Computed values

Crystal, Space group, Theory, Remark, Excess enthalpy over a mechanical mixture of P3m1 Cd2Mg2SSe3 and P3m1 Hg2Mg2SSe3 [meV/atom]
CdHgMg2SSe3, Cm, rSCAN, doubtful: it includes the strain energy of another functional's geometry, 1.232